Calculated properties

[r²SCAN] MgZnSi2O6 (R3): average volume per atom = 8.9 Å^3/atom
[r2SCAN+rVV10] ZrSc₅N₄ (P2/m), (001) surface: surface energy = 1.73 J/m^2
[r2SCAN+rVV10] HgAg₂GeSe₄ (I-4): formation energy = -0.23 eV/atom
[PBE0] NbGaGe (Cmcm): mass density = 8.09 g/cc, energy relative to competing phases = 25 meV atom⁻¹
[r²SCAN] Mn2As (F-43m): mass density = 6.34 g/cc, energy relative to competing phases = 116 meV atom⁻¹, atomization energy per atom = 3.36 eV/atom, DOS(E_F) = 0.48 per eV per atom
[r2SCAN+rVV10] ZnCs₆Sb₂Te (R-3m): average volume per atom = 53.5 Å^3/atom
[r2SCAN+rVV10] MnCdTe₂ (P-4m2): maximum atomic magnetic moment μ_max = 4.34 μB, net magnetization = 0.00 T, energy by which FM order is favored over the best competing order = -63 meV per magnetic atom
[r²SCAN] CdAc₃NaO₆ (R-3c): mass density = 8.57 g/cc, energy relative to competing phases = 5 meV atom⁻¹, atomization energy per atom = 5.58 eV/atom
[the study of doping limits (r2SCAN+rVV10, against HSE06's band edges)] In₂Se₃ (I4₁/amd): n-type doping limit below the conduction band minimum = -0.65 eV, p-type Fermi level limit above E_v = 0.65 eV
[r²SCAN] SnGe15Si8 (P-42m), (113) surface (remark: may be polar): surface energy = 1.30 J/m^2
[r²SCAN] Sc3GeN2 (P63/mmc), (10-11) surface: surface energy = 1.62 J/m^2
[r²SCAN] PbBaSe₂ (P2₁/c), (010) surface: ionization potential = 4.43 eV
[RPBE] GaTiRh₂ (P4/mmm), (111) surface: adsorption energy of CO calculated with the RPBE functional = -1.01 eV
[r²SCAN] LiCu3AlSbO6 (P-6c2), (20-21) surface (remark: may be polar): surface energy = 1.31 J/m^2
[G0W0 with spin-orbit coupling] alpha-quartz-type GaAsO₄ (P3₁21): computed bandgap = 6.64 eV
[r²SCAN] In2Ti6N7 (P-3m1), (0001) surface: surface energy = 0.34 J/m^2